Computed values

Formula & Symmetry & System & Functional & Remark & Substitution energy [eV] \\
\hline
Al$_{4}$Fe$_{3}$Mn & P4/mmm, #123 & Ni on the Fe site (site 2 of 2), 1 in 12 & BEEF-vdW & doubtful: it includes the strain energy of another functional's geometry & -0.76 \\
In$_{6}$AuSr$_{2}$ & P$\bar{3}$m1, #164 & Sn on the In site, 1 in 36 & HSE06 & doubtful: the k-mesh, or the interpolation on it, may be too coarse & -0.17 \\
Pt3Al & P4/mbm & Ta substituting for Pt (site 3 of 3), 1 in 24 & r2SCAN+D3(BJ) & doubtful: a label or description may not fit the structure that was computed & -1.13 \\
Ag$_{2}$CO$_{3}$ & P$\bar{6}$, #174 & Al on the C site (site 1 of 3), 1 in 6 & mBEEF & doubtful: it includes the strain energy of another functional's geometry & -1.70 \\
AlCuI$_{4}$ & I$\bar{4}$, #82 & In on the Al site, 1 in 5 & PBEsol & - & 0.68 \\
TiZr$_{2}$GeO$_{8}$ & C222, #21 & Nb on the Ti site, 1 in 4 & BEEF-vdW & doubtful: it includes the strain energy of another functional's geometry & 1.71 \\
α′-InAg$_{3}$ & Pm$\bar{3}$m, #221 & Al on the Ag site, 1 in 24 & r2SCAN & doubtful & 0.10 \\
Cu$_{2}$LaSb$_{2}$S$_{2}$O$_{4}$ & Fmmm, #69 & Zn on the Cu site, 1 in 6 & r2SCAN+rVV10 & - & -1.02 \\
Al$_{2}$RhRu$_{2}$Nb & P4mm, #99 & Ag on the Ru site (14-fold site), 1 in 8 & PBEsol & - & 1.48 \\
GaIn$_{3}$Se$_{4}$ & P$\bar{1}$, #2 & Si on the In site (site 3 of 3), 1 in 12 & rVV10 & doubtful & 1.34 \\
Cd$_{2}$K$_{2}$STe$_{2}$ & C2/m, #12 & Se on the S site, 1 in 4 & HSE06 & - & 0.10 \\
W$_{3}$TaS$_{3}$Se$_{5}$ & P1, #1 & vanadium on the W site (next to 1 S and 5 Se), 1 in 6 & LDA & doubtful: it includes the strain energy of another functional's geometry & -0.38 \\
Zr$_{2}$Hf$_{3}$SSe$_{9}$ & P3m1, #156 & Bi on the Se site (site 1 of 9), 1 in 36 & r2SCAN+D3(BJ) & - & 2.85 \\
Y2Ir2O7 & Fd-3m & In substituting for Ir, 1 in 8 & PET-OMat-S (machine-learned potential) & - & -1.52 \\
α-AlF$_{3}$ & R$\bar{3}$c, #167 & Cl on the F site, 1 in 24 & HSE06 & - & 4.12 \\
Rb2Li2ThO4 & C2/m & N substituting for O (4-fold site), 1 in 16 & r2SCAN & - & 5.35 \\
wurtzite-stannite CdCu$_{2}$SiS$_{4}$ & - & As on the S site (site 1 of 3), 1 in 16 & r2SCAN+D3(BJ) & - & 1.91 \\
Cu3SbS4 & Pmn21 & Li substituting for Cu (site 1 of 2), 1 in 12 & BEEF-vdW & doubtful: it includes the strain energy of another functional's geometry & -1.85 \\
BSe & - & Si substituting for B in a sheet, 1 in 32 & r2SCAN+D3(BJ)-ATM & doubtful: it includes the strain energy of another functional's geometry & 2.45 \\
corundum-type Ti2O3 & R-3c & C substituting for O, 1 in 24 & PBEsol & - & 4.93 \\
Pd$_{5}$LaP & P4/mmm, #123 & Ca on the La site, 1 in 4 & PBEsol & - & 0.23 \\
Pd$_{4}$YMg$_{3}$ & P4/mmm, #123 & Lu on the Y site, 1 in 4 & r2SCAN & - & -0.19 \\
La2MnIr4As3 & C222 & Pb substituting for As (4-fold site), 1 in 9 & PBEsol & not the ground state; doubtful: it relaxed to a cell whose proportions differ from the given one's by over 8% & 2.08 \\
LuHCl & - & C on the H site in a sheet, 1 in 8 & r2SCAN+rVV10 & - & 1.75 \\
Pb7S2Te5 & P-1 & Na substituting for Pb (next to 6 Te), 1 in 14 & HSE06 & - & -0.28 \\
Ga$_{3}$Sc$_{4}$Ge & Pmm2, #25 & Si on the Ga site (site 1 of 3), 1 in 12 & PBEsol & - & -0.58 \\
B$_{2}$PSb & R3m, #160 & As on the P site (site 2 of 2), 1 in 18 & PBEsol & doubtful: the cell isn't fully relaxed & 0.43 \\
α-WO$_{3}$ & P4/ncc, #130 & Te on the W site, 1 in 8 & HSE06 & - & 6.15 \\
ZnCd$_{4}$O$_{5}$ & R3m, #160 & Ga on the Zn site, 1 in 4 & vdW-DF-cx & doubtful: it includes the strain energy of another functional's geometry & -0.97 \\
Mn5Si3-type Y$_{5}$Si$_{3}$ & - & Be on the Si site, 1 in 18 & OFR2 & doubtful: it includes the strain energy of another functional's geometry & 2.46 \\
delta′-Ti$_{2}$N & - & Zr on the Ti site, 1 in 20 & HSE06 & - & 0.46 \\
rock salt InP & - & N on the P site, 1 in 16 & PBEsol & doubtful & 1.13 \\